{"formula": "tetragonal Fe₃Co₂Ni", "sg": "P4/mmm", "case": "(001) biaxial strain, ε = -2.4%", "xc": "AM05", "density of states within about 0.2 eV of the Fermi level [states/eV per atom]": 1.120, "spin polarisation near the Fermi level [%]": -77.01, "largest spin moment on one atom [μB]": 2.665, "energy relative to the unstrained cell [meV/atom]": 2.741, "mean in-plane stress, positive in tension [GPa]": -0.539}
{"formula": "cubic FeCo", "sg": "Pm3̄m", "case": "with the lattice vectors of FePd", "xc": "WC", "density of states within about 0.2 eV of the Fermi level [states/eV per atom]": 0.663, "mean Fermi velocity [10⁵ m/s]": 3.722, "spin polarisation near the Fermi level [%]": -48.51, "largest spin moment on one atom [μB]": 3.025, "measured": "unstrained Fe0.5Co0.5 (alloy): ordered moment = 2.9 μB (for Fe, neutron diffraction)"}
{"formula": "tetragonal Mn₃Co₃Sn₂", "sg": "P4̄m2", "xc": "PBE", "density of states within about 0.2 eV of the Fermi level [states/eV per atom]": 0.963, "spin polarisation near the Fermi level [%]": -66.89, "largest spin moment on one atom [μB]": 3.114}
{"formula": "hexagonal NaFeSn", "sg": "P6₃/mmc", "xc": "RPBE", "remark": "not the ground state", "density of states within about 0.2 eV of the Fermi level [states/eV per atom]": 1.200, "spin polarisation near the Fermi level [%]": -71.15, "largest spin moment on one atom [μB]": 2.720}
{"formula": "tetragonal AgNiCuAl", "sg": "P4mm", "xc": "LAK", "density of states within about 0.2 eV of the Fermi level [states/eV per atom]": 0.371}
{"formula": "Sn3Si2", "sg": "R3m", "xc": "SCAN", "remark": "doubtful", "density of states within about 0.2 eV of the Fermi level [states/eV per atom]": 0.115}
{"formula": "cubic scandium arsenide", "sg": "Fm3̄m", "case": "with the lattice vectors of YAs", "xc": "PBEsol", "density of states within about 0.2 eV of the Fermi level [states/eV per atom]": 0.140, "shear modulus (Hill average) [GPa]": 35.82, "Young's modulus (Hill average) [GPa]": 83.34, "elastic constant C11 [GPa]": 84.71, "elastic constant C12 [GPa]": 19.50, "elastic constant C44 [GPa]": 38.15}
{"formula": "trigonal CrMnPGe", "sg": "P3m1", "xc": "PBE", "remark": "not the ground state", "density of states within about 0.2 eV of the Fermi level [states/eV per atom]": 0.801, "mean Fermi velocity [10⁵ m/s]": 1.875, "spin polarisation near the Fermi level [%]": -3.20, "largest spin moment on one atom [μB]": 1.922}
{"formula": "rhombohedral MnFeO₃", "sg": "R3c", "xc": "WC", "remark": "not the ground state; doubtful", "density of states within about 0.2 eV of the Fermi level [states/eV per atom]": 1.172, "spin polarisation near the Fermi level [%]": -1.03}
{"formula": "trigonal barium disilicide", "xc": "PBEsol", "density of states within about 0.2 eV of the Fermi level [states/eV per atom]": 0.378, "mean Fermi velocity [10⁵ m/s]": 5.831}
{"formula": "cubic Mo₃Al", "sg": "Fm3̄m", "case": "with the lattice vectors of Cu₃Al", "xc": "AM05", "density of states within about 0.2 eV of the Fermi level [states/eV per atom]": 0.580, "mean Fermi velocity [10⁵ m/s]": 5.642}
{"formula": "AuCu3-type YIn₃", "sg": "Pm3̄m", "xc": "SCAN", "remark": "doubtful", "density of states within about 0.2 eV of the Fermi level [states/eV per atom]": 0.440, "mean Fermi velocity [10⁵ m/s]": 6.962}
{"formula": "B1 neodymium monotelluride", "xc": "LDA", "density of states within about 0.2 eV of the Fermi level [states/eV per atom]": 8.369, "mean Fermi velocity [10⁵ m/s]": 0.287, "spin polarisation near the Fermi level [%]": 98.41, "largest spin moment on one atom [μB]": 3.960, "measured": "ordered moment = 1.1 μB (cubic, for Nd, 4.2 K)"}
{"formula": "T-La2CuO4", "sg": "I4/mmm", "case": "+1% uniaxial strain along [001]", "xc": "PBEsol", "density of states within about 0.2 eV of the Fermi level [states/eV per atom]": 0.157, "energy relative to the unstrained cell [meV/atom]": 0.745, "uniaxial stress, positive in tension [GPa]": 2.031}
{"formula": "MnP-type iridium monosilicide", "xc": "PBEsol", "density of states within about 0.2 eV of the Fermi level [states/eV per atom]": 0.412}
{"formula": "LaCuPb", "sg": "P63/mmc", "xc": "LDA (VWN)", "remark": "doubtful", "density of states within about 0.2 eV of the Fermi level [states/eV per atom]": 0.288}